| compound | system | theory | remark | result |
|---|---|---|---|---|
| gas-phase dipolar dissociation e⁻ + CoCl₂(NH₃) → CoCl₂⁻ + NH₃⁺ + e⁻ | - | ωB97M-V//ωB97X-D3(BJ) | not checked against measurements | thermodynamic threshold energy at 0 K 8.66 eV |
| CH₃N(CH₂)NH₂* dissociation to CH₃N(CH)NH₂* + H* at the (0001) surface of ruthenium | - | RPBE//rev-vdW-DF2 | not checked against measurements | ΔE_rxn (species adsorbed separately) -0.09 eV |
| gaseous InMe2(NHtBu) | name: (tert-butylamido)dimethylindium | ωB97X-D3(BJ) | - | net atomic charge of indium in the Hirshfeld scheme 0.58 e; Hirshfeld charge per methyl ligand -0.19 e; Hirshfeld charge on the tert-butylamido ligand -0.22 e |
| bare Rh(111) | N atom (bonded to 2 C and Hf, and to Rh of the surface; one of 3 alike) of intact adsorbed HfCp(NMe2)3, coverage 1.01 per nm² | r2SCAN+rVV10 | - | bond length d(N-C) 1.46 Å; bond length d(N-Hf) 2.17 Å; N–Rh bond length to the surface 2.14 Å; vertical offset Δz from the highest non-H atom of the pre-adsorption surface 2.3 Å |
| polar dissociation of an isolated RuFCl molecule to RuF⁺ and Cl⁻ by electron impact | - | B2GP-PLYP-D3(BJ)//ωB97X-D3(BJ) | not checked against measurements | thermodynamic threshold energy at 0 K 8.93 eV |
| isolated system of one neutral palladium atom and one neutral tungsten atom | lowest electronic state found, relative to the separate atoms | scalar-relativistic MP2 | not checked against measurements; lacks spin-orbit coupling, which matters here; less sure, as one determinant describes the pair poorly | energy relative to the separated atoms at R = 2.2 Å -1.968 eV |
| reaction Mo((CH3)3CN)* → Mo(CH3C(CH2)(CH3)N)* + H* on Mo(111) | - | RPBE//rev-vdW-DF2 | this method puts whole depositions too far uphill | ΔE_rxn (species adsorbed separately) 0.05 eV |
| non-crystalline In–Ga–Zn oxide with [In]:[Ga]:[Zn] = 2:1:1 | In atom (with a share of the trapped electrons; neighbours O at 2.21, 2.23, 2.28 and 2.49 Å; nearest metal Zn at 2.86 Å; 4.08 Å from the defect) at interstitial H (charge -1; as a hydroxyl; nearest metals Ga at 2.3 Å, Ga at 2.4 Å, Zn at 2.6 Å, Zn at 2.6 Å and Zn at 2.6 Å) | r2SCAN ΔSCF | not checked against measurements; a learned potential made the glass; it may ionize in a larger cell; metals trap two of the electrons, and in HSE06 such forms are almost never as stable as charge +1; without the cell's charged background, about 0.2 eV higher per unit of positive charge | In 3d BE shift vs. mean In BE of the defect-free film -0.47 eV |